Computed values

Task: estimate the perturbation theory (r2SCAN) result for Cd2SeS in P3m1.
Answer: high-frequency dielectric constant ε∞ used in the AMSET calculation 5.9

Task: estimate the r²SCAN result for the (0001) surface of rhombohedral YOF in R-3m.
Answer: ionization energy 6.73 eV

Task: estimate the HSE06 result for CuGePS in R3m.
Answer: formation energy from the elements -0.30 eV per atom

Q: What does Boltzmann equation in r2SCAN give for Cu2InAlSe4 in I-4?
A: The proportion of κL due to wave-like phonon tunnelling at 300 K (Boltzmann equation, r2SCAN) is 2.14 %, the κL anisotropy (max/min) at 300 K from the r²SCAN phonon BTE is 1.04, the r2SCAN BTE phonon thermal conductivity κph in the direction of poorest heat conduction at 300 K is 5.07 W m-1 K-1, the mean phonon Γ/ω at 300 K (r2SCAN BTE) is 2.41 % and the mean κ_lat at T = 300 K obtained by solving the phonon Boltzmann equation with r2SCAN force constants is 5.14 W m-1 K-1.

Task: estimate the derived from AMSET without the carriers' screening of phonons (r2SCAN's bands fitted to HSE06's, with spin-orbit coupling), and from the phonons' Boltzmann equation (r2SCAN) result for chalcopyrite-type zinc silicon diphosphide.
Answer: p-type zT_max at 900 K with κ_lat extrapolated from 300 K 0.456

Task: estimate the Boltzmann equation in r2SCAN, with Si's mass set to 128 result for stannite CdCu2SiTe4 in I-42m, No. 121 (temperature: 300, mass of: Si, mass: 128.0).
Answer: coherence fraction κC/(κP + κC) at 300 K from r2SCAN BTE calculations with one element's mass modified 1.80 %, four-phonon contribution to the total scattering rate of heat-carrying phonons at 300 K with one element's mass modified (BTE, r2SCAN) 15.6 %, phonon MFP at 50% κL accumulation at 300 K from the r2SCAN BTE with the atomic mass of one element modified 110.4 nm, lattice thermal conductivity along the a axis at 300 K from the Boltzmann transport equation in r2SCAN with the atomic mass of one element changed 5.20 W m-1 K-1, κl,b (300 K, BTE, r2SCAN, mass substitution on one element) 5.20 W m-1 K-1 and phonon thermal conductivity in the c direction at 300 K from the BTE with r2SCAN force constants and one element assigned a different mass 4.31 W m-1 K-1

Q: What does r2SCAN+rVV10 give for Bi2In2S5 in P-3m1?
A: The shear modulus is 21 GPa and the E-modulus is 54 GPa.

Q: What does HSE06, on the structure from r2SCAN give for Ba2YF7 in C2/c?
A: The electronic contribution to the relative permittivity at the HSE06 level is 2.45.

Q: What does strained cells' levels (r2SCAN, without spin-orbit coupling) give for orthorhombic Na2O2Pd in Immm, No. 71?
A: The hole deformation potential is 1.6 eV.

Q: What does r²SCAN give for tetragonal O2SbTi2 in I4/mmm, No. 139?
A: The volume is 13.9 Å3/atom.

Q: What does Meep, on r2SCAN give for tetragonal AcAg2Mg9 in I4_1/amd, No. 141?
A: The WGP extinction ratio at 365 nm is 22.2 dB and the 365 nm transmittance as a wire-grid polarizer is 75 %.

Task: estimate the r²SCAN result for Ca4Ni3In16 in P4/mmm.
Answer: calculated E_gap 0.00 eV

Task: estimate the r2SCANh result for monoclinic Ba2Li3N4Nb in C2/c, No. 15.
Answer: calculated smallest valence-to-conduction band separation at the same k-point 3.57 eV, calculated E_gap with SO coupling 3.45 eV, density 4.81 g/cm3 and E_compound − E_competing phases 3 meV per atom

Q: What does r²SCAN give for rhombohedral Pt3Te2 in R32, No. 155?
A: The density is 13.12 g/cm3, the cohesive energy is 4.58 eV per atom and the density of states at the Fermi energy is 0.31 per eV per atom.

Q: What does r²SCAN give for orthorhombic holmium nickel oxide?
A: The density is 8.70 g/cm3 and the E_compound − E_competing phases is -62 meV per atom.

Q: What does Boltzmann equation in r2SCAN+rVV10, with Hg's mass set to 24.3 give for tetragonal HgMg2S4Zn in I-42m, No. 121 (temperature: 300, mass of: Hg, mass: 24.3)?
A: The coherence fraction κC/(κP + κC) at 300 K from r2SCAN BTE calculations with one element's mass modified is 2.89 %, the four-phonon contribution to the total scattering rate of heat-carrying phonons at 300 K with one element's mass modified (BTE, r2SCAN) is 20.6 %, the phonon MFP at 50% κL accumulation at 300 K from the r2SCAN BTE with the atomic mass of one element modified is 57.2 nm, the lattice thermal conductivity along the a axis at 300 K from the Boltzmann transport equation in r2SCAN with the atomic mass of one element changed is 8.02 W m-1 K-1, the κl,b (300 K, BTE, r2SCAN, mass substitution on one element) is 8.02 W m-1 K-1 and the phonon thermal conductivity in the c direction at 300 K from the BTE with r2SCAN force constants and one element assigned a different mass is 6.91 W m-1 K-1.

Q: What does r²SCAN give for hexagonal BeHfSi in P6_3/mmc, No. 194?
A: The volume is 14.0 Å3/atom.

Task: estimate the r2SCAN+rVV10 result for Sc4Sb3 in I-43d.
Answer: largest local moment 0.47 Bohr magnetons, saturation magnetisation μ_0M_s 0.21 T, absolute spin polarisation at the Fermi level 20 % and E(lowest non-FM order) − E(FM) 21 meV per magnetic atom

Task: estimate the r2SCAN+rVV10 result for a (110)-oriented tetragonal O6SnTi2 surface in P4_2/mnm, No. 136.
Answer: ionization energy 7.88 eV

Task: estimate the r²SCAN result for the (111) surface of RuAl3 in P42/mnm (remark: may be polar).
Answer: specific surface energy 1.72 J m⁻²

Task: estimate the r²SCAN result for K2LiVO4 in C2/m.
Answer: shear modulus 15 GPa and E-modulus 40 GPa

Task: estimate the r²SCAN result for a (011)-oriented orthorhombic Ag3MgY4 surface in Pmmm, No. 47.
Answer: specific surface energy 1.18 J m⁻²

Q: What does rev-vdW-DF2 give for trigonal AsCs2Li2 in P-3m1, No. 164?
A: The volume is 38.9 Å3/atom.

Q: What does r²SCAN give for the (201) surface of Y3HfN4 in Cmmm?
A: The specific surface energy is 1.22 J m⁻².